First-principles data

Calculations on HCl attack on an InCl2(H2O)-NH2 cluster representing InN with In–N bond rupture in aqueous medium (3 further explicit waters, etchant at 1 mol/L, its parts already together, a path on which the metal first binds the new group) with ωB97M-V/C-PCM//B3LYP-D4 (remark: this method missed its lab check; the change with temperature is unreliable; the metal has fewer neighbors than in many solids, so may react far more easily than its film; the metal may hold too few waters; ωB97M-V's barriers on metals are below measured ones) yield a decadic logarithm of the Eyring–Polanyi rate per bond in s⁻¹ at 80 °C with the pre-formed etchant complex at 1 mol dm⁻³ of 5.1. Calculations on the aqueous cleavage of the Si-C bond of Si(OH)3-CH(SiH3)2 (a cluster model of SiC or SiCO) by HF2⁻ (3 further explicit waters, etchant at 1 mol/L, associative path) with ωB97M-V/C-PCM//B3LYP-D4 (remark: this method missed its lab check; the change with temperature is unreliable) yield a log10(k_Eyring/s⁻¹) per bond at 80 °C with 1 mol/L etchant of -6.0. Calculations on Ge–H bond scission by OH⁻(aq) in the Ge(GeH3)2(OH)-H cluster model of germanium (3 further explicit waters, etchant at 1 mol/L, associative path) with PBE0-D3(BJ)/SMD//B3LYP-D4 (remark: this method missed its lab check; the change with temperature is unreliable; rough, as its top isn't a saddle; ωB97M-V's barriers for Ge and SiGe are far above those from measured etch rates) yield a log10(k_Eyring/s⁻¹) per bond at 80 °C with 1 mol/L etchant of -3.5. With LC-ωPBE-D3(BJ)/SMD//B3LYP-D4, we obtain for the reaction Al(OH)2(H2O)-OAl(OH)2(H2O) + CH3COOH (aq, Al-O cleavage, Al2O3 cluster model) (3 further explicit waters, etchant at 1 mol/L, a path on which the metal first binds the new group) (remark: this method missed its lab check; the change with temperature is unreliable; the metal has fewer neighbors than in many solids, so may react far more easily than its film; the metal may hold too few waters; ωB97M-V's barriers on metals are below measured ones; forms with a further bridge, which can be much lower, were left out) a log10(k_Eyring/s⁻¹) per bond at 80 °C with 1 mol/L etchant of 4.6. With PBE0-D3(BJ)/SMD//B3LYP-D4, we obtain for Ge–Ge bond scission in Ge(GeH3)(OH)2-GeH3 (Ge cluster model) by aqueous HF2⁻ in the presence of NH4⁺ (3 further explicit waters, etchant at 1 mol/L, its parts already together, direct path with no adduct) (remark: this method missed its lab check; the change with temperature is unreliable; ωB97M-V's barriers for Ge and SiGe are far above those from measured etch rates) a decadic logarithm of the Eyring–Polanyi rate per bond in s⁻¹ at 80 °C with the pre-formed etchant complex at 1 mol dm⁻³ of -7.4. With LC-ωPBE-D3(BJ)/SMD//B3LYP-D4, we obtain for the aqueous cleavage of the Si-N bond of Si(NH2)2-NH in the ring Si(NH2)2NH(SiH2NH) (a cluster model of silicon nitride) by HF with H3O⁺ (3 further explicit waters, etchant at 1 mol/L, its parts already together, associative path) (remark: this method missed its lab check; the change with temperature is unreliable; ωB97M-V's Si-N barriers are far below those from measured etch rates) a decadic logarithm of the Eyring–Polanyi rate per bond in s⁻¹ at 80 °C with the pre-formed etchant complex at 1 mol dm⁻³ of 10.5. With PBE0-D3(BJ)/SMD//B3LYP-D4, we obtain for the aqueous cleavage of the B-O bond of B(OH)F-OSi(OH)3 (a cluster model of borosilicate glass) by water (helped by H3PO4) (3 further explicit waters, etchant at 1 mol/L, associative path) (remark: this method missed its lab check; the change with temperature is unreliable) a log10(k_Eyring/s⁻¹) per bond at 80 °C with 1 mol/L etchant of 4.7 and a log10(k_Eyring/s⁻¹) per bond at 160 °C with 1 mol/L etchant of 4.0. Calculations on the aqueous cleavage of the Sn-O bond of Sn(OH)3-OGa(OH)2(H2O) (a cluster model of an oxide of In, Ga, Zn or Sn, such as IGZO or ITO) by H2O2 (keeping its O-O bond) (3 further explicit waters, etchant at 1 mol/L, a path on which the metal first binds the new group) with ωB97M-V/C-PCM//B3LYP-D4 (remark: this method missed its lab check; the change with temperature is unreliable; the metal has fewer neighbors than in many solids, so may react far more easily than its film; the metal may hold too few waters; ωB97M-V's barriers on metals are below measured ones; forms with a further bridge, which can be much lower, were left out) yield a log10(k_Eyring/s⁻¹) per bond at 80 °C with 1 mol/L etchant of 2.9.